First-principles data

compound; space group; system; functional; Bader charge of B (one atom 4.2 Å from the defect's centre) [e]
h-BN; P63/mmc; Al on B's site next to N on B's site, at the measured lattice, charge +2; DFT (r2SCAN); 2.22